Simulation summary

- MnCo3Si4 [R3]: Meep, on r²SCAN extinction ratio of the wire grid at 248 nm 43.6 dB, wire grid polarizer transmission (248 nm) 37 %
- MnFe4Si3 [Amm2], transition: Curie: r²SCAN disordered spins MFA Curie temperature from disordered spin configurations 850 K
- HfTi4N4 [I4/m]: Ziman's formula (on r²SCAN's electron-phonon coupling, with PBEsol's spin-orbit correction) d ln ρe-ph/dT at T = 300 K (r2SCAN, SOC-corrected where applicable) 0.449 % per K
- YMn3Al4O12 [Im-3]: PBEsol+DMFT at 600 K with no U on the anions, paramagnetic, at long wavelengths DMFT refractive index n in the long-wavelength limit 2.162
- CaAu2In [P63/mmc]: r²SCAN net transport spin polarization along the majority-spin direction 0.00 %, min. plasma freq. over all directions 4.46 eV, maximum plasma frequency over all directions 6.13 eV, ρλ 14.0 10⁻¹⁶ Ω m², resistivity × electron MFP, best axis 12.1 10⁻¹⁶ Ω m², ρ × λ (worst-case axis) 20.5 10⁻¹⁶ Ω m²
- BaSnI4 [P2/c]: perturbation theory (r²SCAN) high-frequency dielectric constant used as input to AMSET 4.8
- La4ZrN4 [R-3m]: r²SCAN, from the Fermi surface mean plasma energy ħω_p 3.47 eV
- CaCuP [P63/mmc]: r²SCAN shear modulus 57 GPa, E 138 GPa
- In3Te2Se2 [C2/m]: GGA-PBEsol magnetic moment per atom 0.00 μB/atom
- Zn2TaN3 [Cmc2_1]: BSE on r²SCAN X-ray linear dichroism (XLD) at the nitrogen K edge 1.09 Mb, BSE core-exciton binding energy of the first N K-edge peak -1.5 eV
- Ag2GaBO4 [I-4]: an optimally tuned hybrid (PBE-based, with a spin-orbit correction) min. direct gap minus Eg (optimally tuned hybrid DFT) 0.39 eV
- AuTl2Sn3 [Cm]: G0W0@r²SCAN G0W0 electron lifetime at 2 eV 9.9 fs, inelastic mean free path (IMFP) of 2 eV electrons from G₀W₀ 7.9 nm, inelastic mean free path (IMFP) of 5 eV electrons from G₀W₀ 1.5 nm, hot-hole lifetime at 2 eV (G0W0) 7.2 fs, hot-hole inelastic mean free path λh at 2 eV from one-shot GW 4.2 nm
- ordered Zr0.5Ti0.5Te2 [P2/m]: r²SCAN+rVV10 mean atomic volume 29.1 Å^3/atom
- cobalt chromate [Cmcm]: r²SCAN+U wavenumber of the lowest optical phonon at the Γ point 139 cm-1
- La2Cu2Ga [Immm]: phonons alone in r²SCAN, at 300 K electron λ_mfp (300 K, r2SCAN, any SOC correction applied) 0.9 nm, ρph(300 K) from r2SCAN with any SOC correction 167.51 micro-ohm cm
- CdGa4Sb4S [R3m], temperature: 900, bands: hse06: Boltzmann transport at a constant relaxation time (r²SCAN's bands fitted to HSE06's, with spin-orbit coupling) S (undoped, T = 900 K) -163 μV K⁻¹